Computed values

| formula | system | theory | remark | ⟨E_seg⟩ per solute atom (from its most stable bulk RuAl site, negative if bound) [eV] |
|---|---|---|---|---|
| O-decorated 52.2° Σ75 (3 -4 0)/(2 -11 10) asymmetric GB of CsCl-structured RuAl | lowest arrangement found, 4.5 solute atoms per nm² | RPBE | not checked against measurements; the solute changed the boundary's structure; a lower structure may exist | -2.25 |